Calculated properties

Task: estimate the PET-OMat-S (machine-learned potential) result for Si3GeCSn (P1, No. 1).
Answer: formation energy 0.23 eV per atom

Q: What does SevenNet-l3i5 (machine-learned potential) give for Gd8O8Se3S (P-3m1, No. 164)?
A: The formation energy is -3.09 eV per atom.

Task: estimate the MACE-MPA-0 (machine-learned potential) result for Zr2ScRu3P3 (Amm2, No. 38).
Answer: formation energy -1.14 eV per atom

Task: estimate the PET-OMat-S (machine-learned potential) result for HfTiN (Pmn21).
Answer: formation energy -1.29 eV per atom

Task: estimate the r2SCAN+D3(BJ) result for Be2Cd2Se3Te (Pmm2).
Answer: formation energy -0.66 eV per atom

Q: What does PBE+D3(BJ) give for an atomically thin sheet of epsilon-InSe (P-6m2, No. 187) (1 layer)?
A: The formation energy is -0.41 eV per atom.

Task: estimate the DFT (PBE) result for Al6P3Sb2As (C2, No. 5).
Answer: formation energy -0.39 eV per atom

Q: What does DFT (PBE) give for Si4Ge3C (P-43m, No. 215) (remark: doubtful: it includes the strain energy of another functional's geometry)?
A: The formation energy is 0.22 eV per atom.

Task: estimate the DFT (LDA) result for Ga2Al2Sb3As (Pm, No. 6).
Answer: formation energy -0.19 eV per atom

Q: What does PBE+D3(BJ) give for an atomically thin sheet of InGa5Te6 (Cm, No. 8) (1 layer)?
A: The formation energy is -0.22 eV per atom.

Task: estimate the DFT (PBE) result for Ga5P2As2Sb (I-4m2, No. 119) (remark: doubtful: it includes the strain energy of another functional's geometry).
Answer: formation energy -0.31 eV per atom

Q: What does DFT (PBEsol) give for BiSbSeTe2 (Cm)?
A: The formation energy is -0.22 eV per atom.